Calculated properties

Calculations on CsSe4TlY2 (P-6m2, #187) (under uniaxial strain of +1% in the [0001] direction, other dimensions fixed) with r2SCAN meta-GGA yield a nearest-neighbor distance averaged over all atoms of 3.040 Å, a minimum first-shell distance around Tl of 3.359 Å and a distance from thallium to the furthest atom in its first coordination sphere of 3.359 Å.
Calculations on Nb2Te6Zr (P-31m, #162) (with the lattice vectors of ZrTi2Te6) with rVV10 yield a nearest-neighbor distance averaged over all atoms of 2.871 Å and an average Nb-site bond length (6 nearest neighbors) of 2.866 Å.
With r2SCAN meta-GGA, we obtain for zircon-type LuO4V (I4_1/amd, #141) (under uniaxial strain of +2.4% in the [001] direction, other dimensions fixed) a nearest-neighbor distance averaged over all atoms of 1.803 Å, a minimum first-shell distance around O of 1.713 Å and a distance from oxygen to the furthest atom in its first coordination sphere of 1.713 Å.
Calculations on Br2Cl4HfK2 (I4/m, #87) (with the lattice vectors of Rb2HfCl4Br2) with r2SCAN meta-GGA yield a nearest-neighbor distance averaged over all atoms of 2.679 Å and an average K-site bond length (12 nearest neighbors) of 3.711 Å.
Calculations on LaMo2N6Y (Amm2, #38) (ε_biax = -2.25% in the (010) plane, all other strains zero) with r2SCAN meta-GGA yield a nearest-neighbor distance averaged over all atoms of 1.948 Å, a minimum first-shell distance around Y of 2.390 Å and a distance from yttrium to the furthest atom in its first coordination sphere of 2.450 Å.
Calculations on HfSeH2 (R3m) (on the lattice of HfSH2) with r2SCAN meta-GGA yield a nearest-neighbor distance averaged over all atoms of 2.120 Å and an average Se-site bond length (14 nearest neighbors) of 2.755 Å.
Calculations on MoO3 (R-3c) with r2SCAN meta-GGA (remark: doubtful) yield a nearest-neighbor distance averaged over all atoms of 1.897 Å.
With r2SCAN meta-GGA, we obtain for MnCo3 (R-3m) (on the lattice of RuCo3) a nearest-neighbor distance averaged over all atoms of 2.521 Å and an average Mn-site bond length (12 nearest neighbors) of 2.585 Å.